Computed values

When the gas-phase insertion Pt(CH3)3Cp + SiH2 → Pt(SiH2CH3)(CH3)2Cp is calculated with ωB97X-D3(BJ), the reaction entropy ΔSr (298 K, 1 bar) is -174.8 J/(mol K) and the zero-point energy correction to the reaction enthalpy is 16.8 kJ/mol.
We ran ωB97M-V//r2SCAN+rVV10 on the etch step *Ga + *AsH + HF(g) + HF(g) → *Ga-F + *AsH-H + HF(g) (HF splitting its H-F bond over Ga and AsH, with a second HF as the proton's relay) on GaAs(110), with one OH on each top Ga and one H on each top As (1.35 nm² cell) (remark: not checked against measurements; the surface is metastable, as it has a lower form) and found that its total adsorption energy of both molecules before reaction, negative if bound is -1.66 eV, its reaction energy at infinite separation of both reactants and products is 0.89 eV and its ΔE_rxn (separated reactants → adsorbed products, before desorption) is 0.42 eV.